Computed values

[HSE06] CaYPd6 (space group P-6m2, hexagonal), neutral yttrium self-interstitial, 24-atom cell, chemical potentials of the pure elements (remark: doubtful: it includes the strain energy of another functional's geometry): E_f = 2.04 eV
[PBEsol] Au2Sn3 (space group R-3c, rhombohedral) (remark: without LO-TO splitting): highest phonon wavenumber at q = 0 (without LO–TO splitting) = 173 cm-1
[PBEsol] ordered Ba0.5Sr0.5CuSi(11-20) (space group P-3m1, trigonal), 8.2 Å slab: workfunction = 3.23 eV
[PET-OMat-S+D3(BJ) (machine-learned potential)] ordered InP0.5As0.25Sb0.25 (space group P3m1, trigonal): formation energy = -0.10 eV atom⁻¹
[HSE03] IrCo2Ni(11-20) (space group P-6m2, hexagonal), 7.8 Å slab: density of states within about 0.2 eV of the Fermi energy = 0.293 states/eV per atom, degree of spin polarisation around E_F = -8.09 %, largest single-site spin moment (m_max) = 2.258 μ_B
[HSE06+D3(BJ)] VSe2H (space group R3m): optical absorption threshold at 10 per micron = 2.396 eV, optical reflectance for 589 nm light = 40.61 %, real refractive index (589 nm) = 4.514, extinction coefficient k at 589 nm = 0.005, real refractive index (193 nm) = 0.983, extinction coefficient k at 193 nm = 2.363
[HSEsol] FeRhCu2(100) (space group I-4m2, tetragonal), 5.5 Å slab: density of states within about 0.2 eV of the Fermi energy = 0.315 states/eV per atom, degree of spin polarisation around E_F = -19.90 %, largest single-site spin moment (m_max) = 3.583 μ_B
[r2SCAN] Sb4Te3 (space group R-3m), Mg substituting for Sb (6-fold site), 1 in 16: lattice parameter a = 4.298 angstrom, c = 42.76 angstrom, mean distance between the dopant and its 6 nearest neighbours = 2.997 angstrom, volume change per atom = -1.902 %